Computed values

- clean Si0.5Ge0.5(100)-p(2×2) with buckled dimers, etch step CH3F(g) → CH3 (on 1 Ge) + F (on 1 Si) (CH3F breaking its C-F bond), A_cell = 1.22 nm²: transition-state theory on RPBE//r2SCAN+rVV10 (remark: not checked against measurements; one random arrangement of the alloy) log10 reaction rate (s⁻¹ per free site, from gas, 1 Torr, 25 °C) -7.2, log10 reaction rate (s⁻¹ per free site, from gas, 1 Torr, 250 °C) -3.2, log10 reaction rate (s⁻¹ per free site, from gas, 1 Torr, 600 °C) -0.8
- gas-phase dissociative ionization e⁻ + GeH(NMe2) → GeH + NMe2⁺ (rearranged) + 2 e⁻: ωB97M-V//ωB97X-D3(BJ) (remark: not checked against measurements) 0 K thermochemical threshold energy 9.02 eV
- interstitial Cu at the Σ5 (310)[001] symmetric tilt grain boundary in rock-salt TiN, A = 0.57 nm² per solute: DFT (PBEsol) (remark: not checked against measurements) free-surface minus interface segregation energy per solute atom (Rice-Wang, negative = embrittling), with the most stable site on either fracture surface -0.76 eV
- a shorted capacitor of polar (Pca21) Hf0.5Zr0.5O2 (001) between Ti-ended TiN(111) electrodes, 8 cation planes thick, ordered alloy, rock-salt TiN strained to fit the film, single domain, polarization counted from cubic fluorite, with Ga in place of all the outermost cations and 1/2 O removed for each outermost cation at its top interface: PBEsol with a finer k-mesh on r2SCAN+rVV10 geometries (remark: not checked against measurements; an interface reacted) areal energy difference ΔE/A (polarised up minus polarised down) -0.76 J m-2
- cassiterite (SnO2), rhodium dopant on a tin site, charge +1, spin 1, about D2h symmetry, nucleus: Sn with 6 O at 2.05 to 2.14 Å, 3.72 Å from the atom with the most spin, mean of 4 alike: r2SCAN on HSE06 geometries (remark: the isotropic part lacks core polarization) isotropic ¹¹⁹Sn hyperfine coupling constant A_iso 27.7 MHz, anisotropic ¹¹⁹Sn hyperfine coupling constant b (A∥ = a + 2b) -0.81 MHz
- MgO, complex formed by a magnesium vacancy and a nitrogen dopant on an oxygen site, charge -1, spin 1, about C2v symmetry, nucleus: O with 6 Mg at 2.09 to 2.11 Å, 3.01 Å from the atom with the most spin, mean of 2 alike: r2SCAN on HSE06 geometries (remark: in a test radical the isotropic part was over 25% off the all-electron value) isotropic part of the ¹⁷O hyperfine tensor 1.74 MHz, ¹⁷O anisotropic HFCC A_aniso (A∥ = A_iso + 2A_aniso) -0.10 MHz
- molybdenum interstitial in amorphous Zn2SiO4, charge q = +4, EF − E_VBM = Eg/2, mean of the per-cell minimum-energy sites: PBEsol on r2SCAN geometries (remark: not checked against measurements; a learned potential made the glass) heat of solution relative to bulk Mo 0.27 eV
- amorphous oxide of Ga and Zn in the atomic ratio 1:5, Zn atom (bonded to 4 O; 3.67 Å from the defect) (the lower in coupling of 2 such) at an O vacancy (charge +2; the missing O was bonded to 2 Ga and 1 Zn; nearest metals Ga at 1.9 Å, Zn at 2.2 Å, Zn at 3.3 Å, Zn at 3.5 Å and Zn at 3.5 Å): r2SCAN meta-GGA (remark: such values missed their lab check; a learned potential made the glass; includes a lasting rearrangement of the glass) ⁶⁷Zn quadrupolar coupling constant C_Q -20.2 MHz, ηQ 0.55
- ordered Hf0.5Zr0.5O2 (space group Pc, monoclinic), complex formed by an oxygen vacancy and a lanthanum dopant on a zirconium site, ordered phase of the alloy, minimum-energy defect configuration at each q: r2SCAN meta-GGA (remark: not checked against measurements) charge-state -1 relaxation volume, Fermi level pinned to the valence band edge 9.2 Å3, relaxation volume (charge state -1, electron reservoir at the CBM) 7.1 Å3, slope of defect formation energy vs. (001) biaxial tensile strain, charge state -1, Fermi level at VBM -156 meV/%, strain sensitivity of the charged-state formation energy at the VBM, q = -1, uniaxial tensile stress along [100], signed per unit tensile strain -17 meV/%
- H2(ads) → 2 H(ads) on Co/Si-terminated CoSi(100), Cl precoverage 8.5 nm⁻², slab cell with a surface area of 1.17 nm²: r2SCAN+rVV10//rev-vdW-DF2 (remark: the same calculation in rev-vdW-DF2 missed its lab check on clean surfaces' barriers; the surface itself rearranges; any barrier to entering the layer is left out; the slab's lower magnetic state isn't used) transition-state level on the energy profile, with the gas-phase reactant as zero -0.12 eV
- h-BN, magnesium dopant on a boron site, defect charge +1, spin quantum number S = 1, quasi-C3v symmetry, lattice fixed at experiment: r2SCAN on HSE06 geometries total boron spin population 0.03 electrons, total magnesium spin population 0.00 electrons, total nitrogen spin population 1.97 electrons
- hydroxylated monoclinic ZrO2(001), with 7.5 bridging OH per nm², C atom (in C12H29N3Ta; bonded to 3 H and C; one of 7 alike) of the adsorbed product of the step O-H* + Ta(NtBu)(NEt2)3 → O-Ta(NtBu)(NEt2)2* + HNEt2, coverage 0.93 per nm²: r2SCAN ΔSCF on r2SCAN+rVV10 geometries (remark: not checked against measurements; the product may have lower forms) core-level C 1s binding-energy shift (relative to C bonded to 3 H and C in gaseous Ta(NtBu)(NEt2)3, C-C 1.53 Å) -0.28 eV, initial-state part of the C 1s shift (relative to C bonded to 3 H and C in gaseous Ta(NtBu)(NEt2)3, C-C 1.53 Å) 0.57 eV, final-state (screening) part of the C 1s shift (relative to C bonded to 3 H and C in gaseous Ta(NtBu)(NEt2)3, C-C 1.53 Å) -0.85 eV
- the reaction CH3O* → HCHO* + H* on Si/Ti-terminated Ti5Si3(0001): optB88-vdW//rev-vdW-DF2 (remark: the same calculation in rev-vdW-DF2 missed its lab check; the program warned about an electronic state) activation energy (Ea) relative to the adsorbed reactant state 0.98 eV
- CH3OH adsorbed on Ru(0001) precovered with 3.1 Me-amd per nm², 1.59 nm² cell, Me-amd: N,N'-dimethylacetamidinate: rev-vdW-DF2 C–H bond length in the adsorbate 1.10 angstrom, C–O bond length in the adsorbate 1.43 angstrom, O–H bond length in the adsorbate 0.97 angstrom
- interstitial F at the coincidence interface of tetragonal MoSi2(110) with TiN(001), 1 solute per 1.06 nm², 6:12 surface unit cell match, twist angle 1.7°, TiN strain 2.7% and -3.8%: r2SCAN meta-GGA (remark: this method missed its lab check; an idealized interface, with no sites tried inside the TiN) Rice-Wang change in work of separation per solute atom, solute on the MoSi2 fracture surface (negative if embrittling) -2.22 eV, solute-induced change in the work of separation per unit area, with the solute left on the MoSi2 fracture surface -0.33 J m-2
- bare ZnS(110) (zinc-blende phase), etch step CH3Cl(g) → CH3 (on 1 S) + Cl (on 1 Zn) (CH3Cl breaking its C-Cl bond), 1.22 nm² slab cell: r2SCAN+rVV10 (remark: not checked against measurements) barrier height measured from the adsorbed state 0.97 eV, ΔETS (relative to the separated reactants) 0.38 eV, transition-state energy relative to the final state, ETS − EFS 0.98 eV, overall activation barrier (maximum energy increase from any state to a subsequent one) 0.97 eV
- the gas-phase dissociative electron attachment e⁻ + Si(GeH3)(NMe2)3 → Si(NMe2)3 + GeH3⁻: ωB97M-V//ωB97X-D3(BJ) (remark: not checked against measurements) 0 K thermochemical threshold energy 1.62 eV
- clean strained Si(001)-(2×1), ε∥ = −1.5%, neutral Te atom on Si's site, in-plane supercell area 2.29 nm²: rev-vdW-DF2//r2SCAN+rVV10 (remark: r2SCAN+rVV10 missed its lab check; may include the trapping of the dopant's carrier) ΔE(9→2), negative when favorable -1.22 eV, segregation energy to the 3rd atomic layer from the 9th, between the dimer rows (negative = energetically favored) -0.52 eV
- amorphous oxide of In and Zn in the atomic ratio 2:1, O atom (of a hydroxyl; neighbours Zn at 1.96 Å (which has 4 O), In at 2.30 Å (6 O), In at 2.30 Å (5 O); H at 0.975 Å; 0.98 Å from the defect) at interstitial H (charge +1; as a hydroxyl; nearest metals In at 2.6 Å, Zn at 2.6 Å, In at 2.7 Å, In at 2.7 Å and In at 3.0 Å): r2SCAN with a full core hole (remark: such values missed their lab check; a learned potential made the glass; includes a lasting rearrangement of the glass) O K-edge onset energy relative to that of the same atom in the defect-free cell 1.89 eV, E_centroid(with defect) − E_centroid(without defect) for the same atom's O K-edge absorption 1.29 eV
- amorphous oxide of In and Ga in the atomic ratio 1:1, In atom (bonded to 4 O; to 5 O without the defect; 2.20 Å from the defect) at an O vacancy holding one H (charge +1; as H on metal; the missing O was bonded to 2 In and 1 Ga; nearest metals Ga at 1.7 Å, In at 2.2 Å, In at 2.3 Å, In at 3.6 Å and In at 3.7 Å): r2SCAN meta-GGA (remark: such values missed their lab check, which had only other elements; a learned potential made the glass) ¹¹⁵In quadrupolar coupling constant C_Q 271 MHz, ηQ 0.17
- orthorhombic HfO2 (space group Pca21, orthorhombic), complex formed by a scandium dopant on a hafnium site and a nitrogen dopant on an oxygen site, minimum-energy configuration at every charge state: HSE06 hybrid DFT (remark: the supercell may bias an open shell's anisotropy; not checked against measurements) (+3/+2) charge transition level above the VBM at -1.5% hydrostatic volume change 1.436 eV, (+3/+2) charge transition level above the VBM at +1.5% hydrostatic volume change 1.588 eV, thermodynamic transition level ε(+3/+2) relative to the valence band maximum under -2% biaxial strain in the (001) plane 1.361 eV, thermodynamic transition level ε(+3/+2) relative to the valence band maximum under +2% biaxial strain in the (001) plane 1.657 eV, CTL (+3/+2) referenced to the valence band edge at -1% strain, uniaxial loading along [100] 1.443 eV, CTL (+3/+2) referenced to the valence band edge at +1% strain, uniaxial loading along [100] 1.574 eV
- transition state for the gas-phase protolysis reaction SiH3CH3 + H2 → SiH4 + CH4, on the S = 0 spin surface: ωB97X-D3(BJ) magnitude of the imaginary wavenumber 1667 cm⁻¹, r_Si–H (extra reactant–reactant bond) 1.64 angstrom, Mayer bond order of the additional Si–H bond between the two reactants 0.33, Hirshfeld group charge Q of the atoms originating from the first reactant 0.04 e
- amorphous In-Ga-Zn-O (In:Ga:Zn = 3:1:2), O atom (neighbours Ga at 1.94 Å (which has 4 O), In at 2.22 Å (5 O), In at 2.22 Å (5 O), In at 2.30 Å (6 O); 1.67 Å from the defect) at an O vacancy (charge +2; the missing O was bonded to 2 In, 1 Ga and 1 Zn; nearest metals In at 2.0 Å, Ga at 2.1 Å, In at 2.6 Å, Zn at 2.8 Å and Zn at 3.2 Å): r2SCAN ΔSCF (remark: not checked against measurements; a learned potential made the glass; includes a lasting rearrangement of the glass; without the cell's charged background, about 0.2 eV higher per unit of positive charge) O 1s core-level shift (CLS) from the mean O binding energy in the pristine film 0.75 eV
- B1 MgO with 4 substitutional Be on the Mg sublattice per 16-formula-unit supercell, single special quasi-random cell, (111) film coherent with NbN, P1, pseudocubic axes a ≤ b ≤ c: DFT-LDA (remark: not checked against measurements; the rock-salt cell is probably only metastable; the rock-salt cell is far from its ideal form; for one orientation of the dopants; the film keeps a shear from its dopants' order; includes local shifts around the defects) ionic polarization P_ion (nominal charges) 26.8 μC/cm²